Computed values

Q: What does PBEsol give for hcp Y (space group P6₃/mmc)?
A: The min. optical phonon freq. at Γ (imag. as negative) is 89.70 cm^-1.